First-principles data

tetragonal Ti2Pt3AuAl14 in I4/mmm | r2SCAN | mean atomic volume: 17 Å^3/atom
monoclinic HgS3 in C2 | r2SCAN+rVV10 | mean atomic volume: 24 Å^3/atom
EuBi11O11(SO3)6F in P1 | HSEsol | mean atomic volume: 14 Å^3/atom
monoclinic TaMo2O8 in Cm | r2SCAN+U+rVV10 | mean atomic volume: 14 Å^3/atom
orthorhombic Ti3V5Co8Cu3Si8 in Pmm2 | r2SCAN | mean atomic volume: 13 Å^3/atom
monoclinic Ba4Mn3Po(PO4)8 in C2/m | r2SCAN+U | mean atomic volume: 14 Å^3/atom
TiSi2O6 in C2/c | r2SCAN | mean atomic volume: 12 Å^3/atom
tetragonal KNdCl4 in I41/amd | r2SCAN+rVV10 | mean atomic volume: 27 Å^3/atom